Computed values

Formula  Symmetry  Case  Functional  Remark  Result
bare β-Si3N4(0001)  -  Si atom (bonded to 3 Cl and Si, and to N of the surface; one of 2 alike) of intact adsorbed Si2Cl6, coverage 0.67 per nm²  r2SCAN on r2SCAN+rVV10 geometries  the surface is metastable, as it has a lower form; partly dissociated, with a bond stretched by over 18%; at best metastable, as a reacted form is lower  ground-state partial charge on Si from Bader analysis 2.02 e; q$_{Bader}$(Si) with the core hole (hole charge included) 1.43 e; screening electrons gained by the adsorbate with the core hole (Bader count, which overstates charge transfer) 0.46; highest minus lowest initial-state Si 2p3/2 core-level shift (CLS) among like atoms 0.33 eV
α-cristobalite SiO$_2$(101) with 4.9 Q³ silanols/nm²  -  Si atom (in C3H9O4Si; bonded to 2 O and C, and to O of the surface) of the adsorbed product of the step O-SiHMe(OEt)* + O3 → O-SiMe(OEt)(OOOH)* (earlier: SiHMe(OEt)2 binds at O-H and loses OEt as EtOH), coverage 0.61 per nm²  r2SCAN on r2SCAN+rVV10 geometries  the product may have lower forms  ground-state partial charge on Si from Bader analysis 3.09 e; q$_{Bader}$(Si) with the core hole (hole charge included) 2.96 e; screening electrons gained by the adsorbate with the core hole (Bader count, which overstates charge transfer) 0.22
am-HfO$_2$ with a surface OH concentration of 6.7 per nm²  -  Si atom (bonded to 3 H and Cl, and to O of the surface) of intact adsorbed SiH3Cl, coverage 0.84 per nm²  r2SCAN on r2SCAN+rVV10 geometries  one small patch, and a learned potential made the glass; at best metastable, as a reacted form is lower  ground-state partial charge on Si from Bader analysis 2.77 e; q$_{Bader}$(Si) with the core hole (hole charge included) 1.99 e; screening electrons gained by the adsorbate with the core hole (Bader count, which overstates charge transfer) 0.35
ZrSiO4  I41/amd  La on Zr's site next to interstitial H, charge 0, atom: Si with 4 O at 1.58 to 1.70 Å, 2.2 Å from the defect  DFT (r2SCAN)  -  ground-state q$_{Bader}$(Si) 3.18 e; shift in the QTAIM atomic charge of Si from its value in the defect-free crystal -0.01 e
adsorbate-free Cu(100)  -  Si atom (bonded to 2 N and 2 C) of intact adsorbed SiMe2(NMe2)2, coverage 0.99 per nm²  r2SCAN on r2SCAN+rVV10 geometries  the hole is probably overscreened in this small cell  q$_{Bader}$(Si) with the core hole (hole charge included) 2.32 e; screening electrons gained by the adsorbate with the core hole (Bader count, which overstates charge transfer) 0.42
adsorbate-free Pd(111)  -  Si atom (in C6H14NSi; bonded to N, and to 3 Pd of the surface) of reacted SiH3(NiPr2) (split into C6H14NSi (on Pd) and 3 × H (on Pd)), coverage 0.95 per nm²  r2SCAN on r2SCAN+rVV10 geometries  other products may be lower  ground-state partial charge on Si from Bader analysis 1.97 e; q$_{Bader}$(Si) with the core hole (hole charge included) 1.05 e; screening electrons gained by the adsorbate with the core hole (Bader count, which overstates charge transfer) 1.74
divanadium nitride  P$\bar{3}$1m  diffusion of interstitial silicon  DFT (r2SCAN)  -  net atomic charge of Si from Bader analysis, lowest-energy state -0.96 e; local magnetic moment on Si in the most stable configuration 0 Bohr magnetons; relaxation volume Ω$_{rel}$ of the lowest-energy state 15.6 Å^3; shortest Si-V distance in the lowest-energy state 2.16 Å
clean Si(111)(2×2), adatom–rest-atom model  -  surface Si atom (bonded to H and 3 Si; 1.2 Å below the adsorbate-free surface's top heavy atom) beside reacted HF (split into F (on Si) and H (on Si)), coverage 0.65 per nm²  r2SCAN on r2SCAN+rVV10 geometries  the real surface's full reconstruction is left out; other products may be lower  ground-state partial charge on Si from Bader analysis 0.67 e; q$_{Bader}$(Si) with the core hole (hole charge included) -0.70 e
4H-silicon carbide  -  complex formed by carbon-site chlorine and silicon-site scandium (ClC–ScSi), 4H polytype, charge -2, on the C site with 4 Si at 1.88 to 1.90 Å and the Si site with 4 C at 1.88 to 1.89 Å  DFT (r2SCAN)  -  Si Bader charge (one atom, 2.6 Å from the defect center) 2.72 e; C Bader charge (one atom, 2.6 Å from the defect center) -2.64 e; q$_{Bader}$(C) averaged over 2 atoms 2.7 Å from the defect center -2.64 e; C Bader charge (one atom, 2.9 Å from the defect center) -2.79 e; Si Bader charge (one atom, 2.9 Å from the defect center) 1.85 e; Si Bader charge (one atom, 3.0 Å from the defect center) 1.91 e
adsorbate-free Ta(110)  -  Si atom (bonded to N and 3 C) of intact adsorbed SiMe3(NMe2), coverage 0.81 per nm²  r2SCAN on r2SCAN+rVV10 geometries  -  ground-state partial charge on Si from Bader analysis 2.83 e; q$_{Bader}$(Si) with the core hole (hole charge included) 2.04 e; screening electrons gained by the adsorbate with the core hole (Bader count, which overstates charge transfer) 0.44
adsorbate-free Mo(110)  -  Si atom (bonded to 2 H and 2 N, and to 4 Mo of the surface) of intact adsorbed SiH2(NEt2)2, coverage 0.65 per nm²  r2SCAN on r2SCAN+rVV10 geometries  at best metastable, as a reacted form is lower  ground-state partial charge on Si from Bader analysis 2.03 e; q$_{Bader}$(Si) with the core hole (hole charge included) 1.23 e; screening electrons gained by the adsorbate with the core hole (Bader count, which overstates charge transfer) 0.92
adsorbate-free Ir(111)  -  Si atom (bonded to 2 Cl, and to 3 Ir of the surface) of intact adsorbed SiCl2, coverage 0.98 per nm²  r2SCAN on r2SCAN+rVV10 geometries  at best metastable, as a reacted form is lower  ground-state partial charge on Si from Bader analysis 2.16 e; q$_{Bader}$(Si) with the core hole (hole charge included) 1.02 e; screening electrons gained by the adsorbate with the core hole (Bader count, which overstates charge transfer) 1.72
bare CoSi2(111), ending in a Si-Co-Si trilayer  -  surface Si atom (bonded to 3 Co and 3 Si, and to Cl of the adsorbate; level with the adsorbate-free surface's top heavy atom; one of 2 alike) beside intact adsorbed AlMeCl2, coverage 0.91 per nm²  r2SCAN on r2SCAN+rVV10 geometries  at best metastable, as a reacted form is lower  ground-state partial charge on Si from Bader analysis 0.79 e; q$_{Bader}$(Si) with the core hole (hole charge included) -0.14 e
molybdenum monocarbide  P$\bar{6}$m2  molybdenum-site silicon (SiMo)  DFT (r2SCAN)  -  partial charge on silicon from Bader analysis 1.86 e; local magnetic moment on Si 0 Bohr magnetons; trace of the relaxation volume tensor -0.8 Å^3; d$_{min}$(Si-C) 2.08 Å; d$_{min}$(Si-Mo) 2.60 Å
interstitially incorporated Si in amorphous TaB$_2$  -  relaxed from the largest voids, mean over sites  DFT (r2SCAN)  a learned potential made the glass  net Bader charge on Si at the saddle point of the lowest-barrier jump 0.63 e; atomic volume of Si from Bader analysis, saddle point of the easiest hop 11.5 Å^3; Si magnetic moment at the saddle point of the easiest hop 0 Bohr magnetons; d$_{min}$(Si–X), X = any atom, at the lowest-energy-barrier saddle point 2.02 Å
a-Si$_2$N$_2$O terminated by NH$_2$ (1.7 nm⁻²), OH (3.4 nm⁻²) and NH (3.4 nm⁻²)  -  surface Si atom (bonded to 2 O and N, and to O of the adsorbate; 1.7 Å below the adsorbate-free surface's top heavy atom) beside reacted O3 (split into O2 (on Si) and H2NO (with NH2 from the slab, with no bond to the surface)), coverage 0.85 per nm²  r2SCAN on r2SCAN+rVV10 geometries  one small patch, and a learned potential made the glass; the surface is metastable, as it has a lower form; other products may be lower  ground-state partial charge on Si from Bader analysis 3.18 e; q$_{Bader}$(Si) with the core hole (hole charge included) 3.34 e
wurtzite AlN  P63mc  Hf on Al's site next to Si on Al's site, charge 0, atom: Si with 4 N at 1.82 to 2.10 Å, part of the defect  DFT (r2SCAN)  -  ground-state q$_{Bader}$(Si) 1.99 e
clean m-ZrO$_2$($\bar{1}$11)  -  Si atom (in CH3Cl2Si; bonded to C and 2 Cl, and to O of the surface) of reacted SiMeCl3 (split into CH3Cl2Si (on O and Zr) and Cl (on Zr)), coverage 0.75 per nm²  r2SCAN on r2SCAN+rVV10 geometries  other products may be lower  ground-state partial charge on Si from Bader analysis 2.92 e; q$_{Bader}$(Si) with the core hole (hole charge included) 2.39 e; screening electrons gained by the adsorbate with the core hole (Bader count, which overstates charge transfer) 0.31
α-Al2O3  R-3c  La on Al's site next to Si on Al's site, charge +1, atom: Si with 6 O at 1.81 to 1.84 Å, part of the defect  DFT (r2SCAN)  -  ground-state q$_{Bader}$(Si) 3.21 e
ZB gallium arsenide  -  complex formed by gallium-site copper and gallium-site silicon (CuGa–SiGa), charge -1, atom: Si with 4 As at 2.37 to 2.41 Å, part of the defect  DFT (r2SCAN)  -  ground-state q$_{Bader}$(Si) 1.14 e
bare NiSi(010), in the setting Pnma, whose b is the shortest axis  -  surface Si atom (bonded to 4 Ni and Si, and to O of the adsorbate; level with the adsorbate-free surface's top heavy atom) beside intact adsorbed AlMe2(OiPr), coverage 0.44 per nm²  r2SCAN on r2SCAN+rVV10 geometries  the thin slab distorts; the surface is metastable, as it has a lower form; at best metastable, as a reacted form is lower  ground-state partial charge on Si from Bader analysis 0.93 e; q$_{Bader}$(Si) with the core hole (hole charge included) 0.23 e
rhodium aluminide  Pm$\bar{3}$m  rhodium-site silicon (SiRh)  DFT (r2SCAN)  -  partial charge on silicon from Bader analysis -1.29 e; local magnetic moment on Si 0 Bohr magnetons; trace of the relaxation volume tensor 3.5 Å^3; d$_{min}$(Si-Al) 2.61 Å; d$_{min}$(Si-Rh) 2.96 Å
HfC  Fm-3m  Si migration by the vacancy mechanism, on Hf's site, paired with a vacancy of Hf  DFT (r2SCAN)  -  net atomic charge of Si from Bader analysis, lowest-energy state 2.77 e; local magnetic moment on Si in the most stable configuration 0 Bohr magnetons; relaxation volume Ω$_{rel}$ of the lowest-energy state 3.4 Å^3; shortest Si-C distance in the lowest-energy state 1.81 Å
zinc blende gallium phosphide  -  complex formed by gallium-site magnesium and gallium-site silicon (MgGa–SiGa), charge 0, atom: Si with 4 P at 2.24 to 2.29 Å, part of the defect  DFT (r2SCAN)  -  ground-state q$_{Bader}$(Si) 1.97 e